Simulation summary

Formula; Space group; Case; Theory; Calculated widest gap near the Fermi level [eV]; Calculated gap between filled and empty levels [eV]
titanium orthosilicate; I-4; point defect v_{Ti}⁰, simulation box of 24 atoms; PBEsol; 2.588; 0.456